DFT results

Compound	Symmetry	Case	Method	Remark	Result	experiment
intermetallic Fe3Al	Fm-3m, cubic	biaxial ε∥ = +2%, (001) plane	LDA	-	electronic DOS in a window of about ±0.2 eV centered on the Fermi energy 1.359 states/eV per atom; average electron speed at the Fermi level 1.528 10⁵ m/s; spin polarisation near the Fermi level 38.28 %	-
YMn2Ge2	I4/mmm	-	PBEsol	-	electronic DOS in a window of about ±0.2 eV centered on the Fermi energy 0.575 states/eV per atom; spin polarisation near the Fermi level -25.33 %; largest atomic spin magnetic moment 2.017 μB	ordered moment = 2.95 μB (for Mn)
Ca2AlN4 (calcium aluminum nitride)	I4/mmm, tetragonal	at the lattice parameters of Ca2AlO4	LDA	-	electronic DOS in a window of about ±0.2 eV centered on the Fermi energy 0.778 states/eV per atom	-
Sc2PBi	P63/mmc, hexagonal	biaxially strained by +1.5% in the (11-20) plane, cell otherwise fixed	LDA	doubtful: it relaxed to a cell whose proportions differ from the given one's by over 8%	electronic DOS in a window of about ±0.2 eV centered on the Fermi energy 0.696 states/eV per atom; strain energy per atom 5.811 meV per atom; average in-plane stress (tensile positive) 2.652 GPa	-
CaNiSe2 (calcium nickel selenide)	Cmcm, orthorhombic	-	LDA	-	electronic DOS in a window of about ±0.2 eV centered on the Fermi energy 0.510 states/eV per atom	-
NiAs-type SnCu	P63/mmc, hexagonal	-	SCAN	-	electronic DOS in a window of about ±0.2 eV centered on the Fermi energy 0.313 states/eV per atom; average electron speed at the Fermi level 11.87 10⁵ m/s	-
Sc4PSe3	Pm-3m	-	LDA	doubtful	electronic DOS in a window of about ±0.2 eV centered on the Fermi energy 0.461 states/eV per atom	-
intermetallic Ti5AgAl4	P4/mmm, tetragonal	-	PBEsol	doubtful: the average over energy may be far from the value at the Fermi level itself, and can even change the other way	electronic DOS in a window of about ±0.2 eV centered on the Fermi energy 0.901 states/eV per atom	-
intermetallic TiTaW4	Cmmm, orthorhombic	-	TPSS	-	electronic DOS in a window of about ±0.2 eV centered on the Fermi energy 0.681 states/eV per atom	-
intermetallic Pd2AuZn3	P4/mmm, tetragonal	at 5 GPa	AM05	-	electronic DOS in a window of about ±0.2 eV centered on the Fermi energy 0.292 states/eV per atom	-
TiIrRhPt	Pmmm	-1.5% uniaxial strain along [100]	r2SCAN	-	electronic DOS in a window of about ±0.2 eV centered on the Fermi energy 0.437 states/eV per atom; average electron speed at the Fermi level 5.737 10⁵ m/s; strain energy per atom 3.079 meV per atom; applied uniaxial stress (σ > 0 for tension) -4.646 GPa	-
intermetallic ScAg2Ga2	I4/mmm, tetragonal	at the lattice parameters of YAg2Ga2	WC	-	electronic DOS in a window of about ±0.2 eV centered on the Fermi energy 0.593 states/eV per atom	-
intermetallic Ca2Pd3In	R-3m, rhombohedral	-	AM05	-	electronic DOS in a window of about ±0.2 eV centered on the Fermi energy 0.435 states/eV per atom	-
Ti2GaGe3 (titanium gallium germanide)	Amm2, orthorhombic	biaxial ε∥ = +1.6%, (001) plane	PBEsol	-	electronic DOS in a window of about ±0.2 eV centered on the Fermi energy 0.337 states/eV per atom; strain energy per atom 7.260 meV per atom; average in-plane stress (tensile positive) 4.461 GPa	-
ZrAuCu4	F-43m	-	HISS	-	electronic DOS in a window of about ±0.2 eV centered on the Fermi energy 0.391 states/eV per atom	-
VS2 (vanadium sulfide)	R-3m, rhombohedral	-	rVV10	not the ground state; doubtful	electronic DOS in a window of about ±0.2 eV centered on the Fermi energy 0.798 states/eV per atom; average electron speed at the Fermi level 2.767 10⁵ m/s	-
WCrN (tungsten chromium nitride)	P4/nmm, tetragonal	-	r2SCAN	-	electronic DOS in a window of about ±0.2 eV centered on the Fermi energy 0.416 states/eV per atom	-
YCo2B2 (yttrium cobalt boride)	I4/mmm, tetragonal	-	r2SCAN+rVV10	-	electronic DOS in a window of about ±0.2 eV centered on the Fermi energy 0.309 states/eV per atom	-
intermetallic IrPt2	P-3m1, trigonal	-	r2SCAN	-	electronic DOS in a window of about ±0.2 eV centered on the Fermi energy 1.449 states/eV per atom; average electron speed at the Fermi level 4.058 10⁵ m/s; modulus of rigidity (Hill average) 106.3 GPa; E_VRH 285.7 GPa; C11 436.3 GPa; C12 251.5 GPa	-
intermetallic HgYAuGa	F-43m, cubic	-	rSCAN	-	electronic DOS in a window of about ±0.2 eV centered on the Fermi energy 0.368 states/eV per atom	-
Ag2CdGeS2Te2	Fmm2, orthorhombic	-	PBEsol	-	electronic DOS in a window of about ±0.2 eV centered on the Fermi energy 0.074 states/eV per atom; modulus of rigidity (Hill average) 14.08 GPa; E_VRH 38.83 GPa; Poisson's ratio (Voigt–Reuss–Hill average) 0.379; vL (polycrystal) 3.577 km/s; S-wave velocity of the polycrystalline material 1.578 km/s	-
intermetallic CrFeCoPb	F-43m, cubic	at the lattice parameters of CrFeCoGe	LDA	-	electronic DOS in a window of about ±0.2 eV centered on the Fermi energy 0.778 states/eV per atom; average electron speed at the Fermi level 1.550 10⁵ m/s; spin polarisation near the Fermi level 87.43 %; largest atomic spin magnetic moment 1.664 μB	-
intermetallic BaLaAu2Sn2	P-3m1, trigonal	+1.5% uniaxial deformation along [0001], cell otherwise fixed	PBEsol	-	electronic DOS in a window of about ±0.2 eV centered on the Fermi energy 0.467 states/eV per atom; strain energy per atom 0.962 meV per atom; applied uniaxial stress (σ > 0 for tension) 0.829 GPa	-
CaNi2GaSi	I4mm	-	AM05	-	electronic DOS in a window of about ±0.2 eV centered on the Fermi energy 0.619 states/eV per atom	-